When NpSi2 (space group C2/c) is calculated with rMS-RPBEl, the mean density of states in a window of roughly ±0.4 eV centred on E_F is 1.791 states/eV per atom and the maximum spin magnetic moment on a single atom is 3.588 μ_B.
We ran LDA on Sc2H2FBr3 (space group P3m1) (remark: doubtful: it includes the strain energy of another functional's geometry) and found that its formation energy per atom is -2.07 eV/atom.
When epsilon-dititanium nitride (space group P4_2/mnm) ((110) biaxial strain, ε = -1.2%) is calculated with r²SCAN, the (110) out-of-plane strain is 0.637 %.
We ran HSE06 on kesterite-type CZTS ((110) biaxial strain, ε = +1.6%) and found that its calculated band gap is 1.43 eV.